| Compound | Symmetry | Case | Method | Remark | Result |
|---|---|---|---|---|---|
| step in which adsorbed CH₂C(O)O and adsorbed O react to give adsorbed CHC(O)O and adsorbed OH on Mo(321) | - | - | non-spin-polarized r2SCAN+rVV10//rev-vdW-DF2 | the same calculation in rev-vdW-DF2 missed its lab check; these minima needn't be the lowest | forward barrier height from the neighbouring reactant-side minimum to the transition state 1.230 eV; reverse reaction barrier, Eb,rev, from the minimum reached by downhill relaxation from the TS to the product side 0.565 eV |
| gas-phase reaction Ru(C2H5)Cp(CO)2 + cyclo[OSiH2OSiH2OSiH2] → Ru(OSiH2OSiH2OSiH2CH2CH3)Cp(CO)2 | - | second reactant: a molecular model of a siloxane ring of three Si; surface modeled: silica | ωB97M-V//ωB97X-D3(BJ) | not checked against measurements | enthalpy change from reactants to products at 298 K 65.1 kJ/mol; ΔG_rxn (100 °C, 1 bar) 125.1 kJ/mol; ΔG_rxn (200 °C, 1 bar) 142.6 kJ/mol; ΔG_rxn (300 °C, 1 bar) 160.0 kJ/mol; ΔG_rxn (400 °C, 1 bar) 177.5 kJ/mol |
| clean (111) surface of copper | - | reaction [C4H9O3P]H* + MoCl5 → [C4H9O3P]MoCl4* + HCl at a full inhibitor layer of butylphosphonic acid (bound by BuPO3H2 → PC4H10O3* + ½ H2; 5.4 per nm²), surface cell area 1.48 nm², p = 10 Pa | transition-state theory on optB88-vdW//r2SCAN+rVV10 | not checked against measurements; from a constrained structure, not a true saddle; the adsorbed precursor is ionized, so this holds only at about one per cell; with estimated vibrations | Arrhenius parameter Ea for the rate constant from the adsorbed state at 400 °C 3.74 eV; log k (base 10, k in s⁻¹) for the surface reaction from the adsorbed state at 400 °C -15.2 |
| one gold atom on free-standing monolayer 1H-WS₂ with oxygen in place of one sulfur of the upper face | - | at the transition state for crossing the sheet | r2SCAN+rVV10 | - | z coordinate relative to the sheet's mid-plane -0.13 Å; Bader charge on the Au atom -0.24 e; local magnetic moment on the Au atom from Hirshfeld partitioning 0.08 Bohr magnetons; net spin moment 1 Bohr magnetons; distance of closest approach between Au and S atoms 2.33 Å; distance of closest approach between Au and W atoms 2.41 Å |
| gallium nitride (GaN) | P6₃mc, no. 186 | Ge on Ga's site at the extrinsic stacking fault on (0001), in the q = +1 charge state | r²SCAN | - | Q_Bader(Ge), site nearest the fault plane 2.05 e; distance between germanium and its closest atom, for Ge on the site nearest the fault plane 1.884 Å; germanium Bader net charge away from the fault (bulk-like site) 2.07 e; nearest-neighbor distance of Ge far from the fault 1.882 Å |
| amorphous Ga₂O₃ | - | O atom (of a hydroxyl; neighbours Ga at 1.85 Å (which has 4 O), Ga at 2.16 Å (5 O); H at 0.985 Å; 0.99 Å from the defect) at an O vacancy holding two H (charge +2; as one H on metal and a hydroxyl; the missing O was bonded to 3 Ga; nearest metals Ga at 1.8 Å, Ga at 1.8 Å, Ga at 2.6 Å, Ga at 3.1 Å and Ga at 3.5 Å) | LAK on r2SCAN geometries | such values missed their lab check; a learned potential made the glass | electric quadrupole coupling constant C_Q of the O-17 nucleus 7.72 MHz; quadrupolar asymmetry parameter ηQ 0.35 |
| bare (110) face of RuAl | - | surface Ru atom (bonded to 6 Al and 4 Ru, and to 2 Cl of the adsorbate; 0.1 Å above the adsorbate-free surface's top heavy atom) beside reacted PCl3 (split into P (on Al and Ru) and 3 × Cl (on Al and Ru)), areal coverage of 1.00 per square nanometer | r2SCAN ΔSCF on r2SCAN+rVV10 geometries | its lab check passed, but had no case like this; other products may be lower | Ru 3d5/2 relative binding energy (substrate line set to zero) 0.09 eV; initial-state Ru 3d5/2 chemical shift referenced to the substrate signal 0.22 eV; final-state term of ΔEB(Ru 3d5/2) relative to the substrate peak -0.13 eV |
| the gas-phase reaction [Y(NMe2)3]2 → 2 Y(NMe2)3 | - | - | a collision-limit estimate on PBE0-D3(BJ) | not checked against measurements | upper limit of log10 k∞ (k∞ in s⁻¹) at 200 °C -7.2; upper limit of log10 k∞ (k∞ in s⁻¹) at 300 °C -2.5; upper limit of log10 k∞ (k∞ in s⁻¹) at 400 °C 0.8 |